With DFT (r2SCAN), we obtain for AuRh₂La₂Si₃ (Amm2) a modulus of rigidity (G) of 67.5 GPa, a Young's modulus of 172 GPa, a Poisson coefficient of 0.27, a volumetric mass density of 8.15 g/cm3, a bulk modulus of elasticity of 125 GPa and a universal anisotropy index (5G_V/G_R + K_V/K_R − 6) of 0.19.

With DFT (r2SCAN), we obtain for CoMnTiSi (F4̄3m) a modulus of rigidity (G) of 154 GPa, a Young's modulus of 381 GPa, a Poisson coefficient of 0.23, a volumetric mass density of 6.89 g/cm3, a bulk modulus of elasticity of 239 GPa and a universal anisotropy index (5G_V/G_R + K_V/K_R − 6) of 0.01.

Calculations on C5A3 (Al₆Ca₅O₁₄) with DFT (r2SCAN) yield a modulus of rigidity (G) of 49.6 GPa, a Young's modulus of 130 GPa, a Poisson coefficient of 0.31, a volumetric mass density of 3.06 g/cm3, a bulk modulus of elasticity of 112 GPa and a universal anisotropy index (5G_V/G_R + K_V/K_R − 6) of 0.75. In the lab, it shows a density of 3067 kg/m³ (X-ray density).

Calculations on ScTaP2 (R3m) with DFT (r2SCAN) yield a modulus of rigidity (G) of 92.2 GPa, a Young's modulus of 229 GPa, a Poisson coefficient of 0.24, a volumetric mass density of 6.98 g/cm3, a bulk modulus of elasticity of 146 GPa and a universal anisotropy index (5G_V/G_R + K_V/K_R − 6) of 0.38.